Computed values

crystal, space group, case, functional, result
Sn2AgSb, "R-3m, rhombohedral", -, DFT (r2SCAN), ρ_0λ within the basal plane 12.30 10⁻¹⁶ Ω m²; ρλ along the c-axis 10.89 10⁻¹⁶ Ω m²
Pd (palladium), -, +0.75% equibiaxial strain in (111), DFT (LDA), ρ_0λ within the basal plane 4.252 10⁻¹⁶ Ω m²; ρλ along the c-axis 3.747 10⁻¹⁶ Ω m²; strain energy 1.506 meV/atom; mean biaxial stress (tension positive) 2.324 GPa
ZnPtRhHf, "I-4m2, tetragonal", -, DFT (r2SCAN), ρ_0λ within the basal plane 45.06 10⁻¹⁶ Ω m²; ρλ along the c-axis 5.947 10⁻¹⁶ Ω m²
Al2PtV, "P4/mmm, tetragonal", -, DFT (r2SCAN), ρ_0λ within the basal plane 11.54 10⁻¹⁶ Ω m²; ρλ along the c-axis 11.48 10⁻¹⁶ Ω m²
MgSc2C, R-3m, on the lattice of MgSc2O, DFT (PBEsol), ρ_0λ within the basal plane 10.88 10⁻¹⁶ Ω m²; ρλ along the c-axis 46.56 10⁻¹⁶ Ω m²
CuNi2Ti, "P4/mmm, tetragonal", -, DFT (PBEsol), ρ_0λ within the basal plane 10.44 10⁻¹⁶ Ω m²; ρλ along the c-axis 30.81 10⁻¹⁶ Ω m²